Simulation summary

Calculations on Cu3Ni in Pmm2 with DFT-PBEsol yield an average volume per atom of 11 Å³/atom.

With DFT (r2SCAN), we obtain for ScInCO in R-3m an average volume per atom of 14 Å³/atom.

Calculations on Rb2PI5 in I4mm with PBEsol+D3(BJ) yield an average volume per atom of 40 Å³/atom.

Calculations on Ge3SnSeTe3 in P4/mmm with DFT (r2SCAN) yield an average volume per atom of 27 Å³/atom.

Calculations on CrCu3 in Fm-3m with DFT (r2SCAN) (remark: not the ground state) yield an average volume per atom of 12 Å³/atom.

Calculations on ZnSn3O4 in Pmm2 with DFT (LDA) yield an average volume per atom of 17 Å³/atom.

With DFT-PBEsol, we obtain for Ba2Ag5LaSe5S in Cm an average volume per atom of 25 Å³/atom.

With PET-OMat-S (machine-learned potential), we obtain for Mo2Cr3Fe in R-3m (at 4 GPa) an average volume per atom of 13 Å³/atom.

With vdW-DF3-opt2, we obtain for Ba2PdO4 in Cmmm an average volume per atom of 20 Å³/atom.

With DFT-PBEsol, we obtain for Zr4GaC2P in P-6m2 an average volume per atom of 16 Å³/atom.

Calculations on GaAl5N5As in R3 with DFT-PBEsol yield an average volume per atom of 12 Å³/atom.

Calculations on V2MoFe in Fm-3m with r²SCAN-L yield an average volume per atom of 13 Å³/atom.

Calculations on HfMg5 in P2/m with MACE-MPA-0 (machine-learned potential) yield an average volume per atom of 22 Å³/atom.

Calculations on NbPt2Cu in P4/mmm with DFT (r2SCAN) yield an average volume per atom of 15 Å³/atom.

With hybrid DFT (HSE06), we obtain for ScCd3AlO6 in R3m an average volume per atom of 13 Å³/atom.

With AM05, we obtain for Sc2RuCo in P4/mmm an average volume per atom of 15 Å³/atom.